Simulation summary

Compound	Space group	Case	Theory	Result
ScAlO3	R3m	-2% uniaxial strain along [11-20]	rev-vdW-DF2	direction-averaged hole mass mh (harmonic mean) 0.876 mₑ; strain energy per atom 3.013 meV atom⁻¹; σ_uniaxial (tensile > 0) -4.636 GPa
rhombohedral Sn₃PO₄F₃	R3	biaxially strained by +1% in the (0001) plane, cell otherwise fixed	LDA	direction-averaged hole mass mh (harmonic mean) 2.636 mₑ; strain energy per atom 0.440 meV atom⁻¹; ⟨σ∥⟩ (tension positive) 0.418 GPa